Simulation summary

Compound	Symmetry	Case	Method	Remark	Charge-state +1 formation energy (EF at the VB maximum) [eV]	Charge-state 0 formation energy (EF at the VB maximum) [eV]
PtSnSe	Pca2_1	Br dopant on a Se site, defect formation energy minimized over growth conditions	r2SCAN with HSE06 band edges	further charges may be stable	0.49	1.13